DFT results

1. dibarium trisilicate (#4): r2SCAN Λ50 at room temperature (phonon BTE, r2SCAN) 13.9 nm, Γ_4ph/Γ_total of heat-carrying phonons at room temperature (r2SCAN, BTE) 15.0 %
2. CaDy2Ta2WN6 (#62): r2SCAN Λ50 at room temperature (phonon BTE, r2SCAN) 59.9 nm, Γ_4ph/Γ_total of heat-carrying phonons at room temperature (r2SCAN, BTE) 2.8 %
3. YGe2Si6O (#166): r2SCAN Λ50 at room temperature (phonon BTE, r2SCAN) 60.1 nm, lattice contribution to the thermal conductivity at room temperature (directional average, single isotope per element, r2SCAN + BTE) 25.33 W/mK, Γ_4ph/Γ_total of heat-carrying phonons at room temperature (r2SCAN, BTE) 6.2 %
4. CaRu2O6 (#162): r2SCAN Λ50 at room temperature (phonon BTE, r2SCAN) 22.9 nm, Γ_4ph/Γ_total of heat-carrying phonons at room temperature (r2SCAN, BTE) 5.1 %, r2SCAN-calculated κph/CLTE at room temperature 1.32 MW/m
5. GdVO4 (I41/amd): r2SCAN Λ50 at room temperature (phonon BTE, r2SCAN) 38.3 nm, Γ_4ph/Γ_total of heat-carrying phonons at room temperature (r2SCAN, BTE) 6.4 %
6. Be2NiO3 (#36): r2SCAN Λ50 at room temperature (phonon BTE, r2SCAN) 87.0 nm, Γ_4ph/Γ_total of heat-carrying phonons at room temperature (r2SCAN, BTE) 12.3 %
7. Zr8Ta3SbO26 (#5): r2SCAN Λ50 at room temperature (phonon BTE, r2SCAN) 26.8 nm, lattice contribution to the thermal conductivity at room temperature (directional average, single isotope per element, r2SCAN + BTE) 5.04 W/mK, Γ_4ph/Γ_total of heat-carrying phonons at room temperature (r2SCAN, BTE) 5.1 %
8. Mg5Al6O14 (P-1): r2SCAN Λ50 at room temperature (phonon BTE, r2SCAN) 65.8 nm, Γ_4ph/Γ_total of heat-carrying phonons at room temperature (r2SCAN, BTE) 2.6 %
9. SrFe2OS2 (#59): r2SCAN Λ50 at room temperature (phonon BTE, r2SCAN) 32.7 nm, Γ_4ph/Γ_total of heat-carrying phonons at room temperature (r2SCAN, BTE) 8.6 %
10. Li8ZrW6N12 (#12): r2SCAN Λ50 at room temperature (phonon BTE, r2SCAN) 70.8 nm, Γ_4ph/Γ_total of heat-carrying phonons at room temperature (r2SCAN, BTE) 3.7 %
11. Y3RuO6 (#148): r2SCAN Λ50 at room temperature (phonon BTE, r2SCAN) 71.8 nm, Γ_4ph/Γ_total of heat-carrying phonons at room temperature (r2SCAN, BTE) 3.2 %, r2SCAN-calculated κph/CLTE at room temperature 0.88 MW/m
12. CdGa2GeAs4 (I-4): r2SCAN+rVV10 Λ50 at room temperature (phonon BTE, r2SCAN) 195.1 nm, Γ_4ph/Γ_total of heat-carrying phonons at room temperature (r2SCAN, BTE) 10.7 %
13. Ra2HgSn (#51): r2SCAN Λ50 at room temperature (phonon BTE, r2SCAN) 5.5 nm, Γ_4ph/Γ_total of heat-carrying phonons at room temperature (r2SCAN, BTE) 18.2 %
14. Na2LiTaNb2O6 (#63): r2SCAN Λ50 at room temperature (phonon BTE, r2SCAN) 40.1 nm, lattice contribution to the thermal conductivity at room temperature (directional average, single isotope per element, r2SCAN + BTE) 12.70 W/mK, Γ_4ph/Γ_total of heat-carrying phonons at room temperature (r2SCAN, BTE) 5.8 %
15. VS3 (P21/m): r2SCAN+rVV10 Λ50 at room temperature (phonon BTE, r2SCAN) 27.9 nm, Γ_4ph/Γ_total of heat-carrying phonons at room temperature (r2SCAN, BTE) 14.9 %
16. Tl2MgNiAl10F36 (#2): r2SCAN Λ50 at room temperature (phonon BTE, r2SCAN) 2.6 nm, Γ_4ph/Γ_total of heat-carrying phonons at room temperature (r2SCAN, BTE) 9.3 %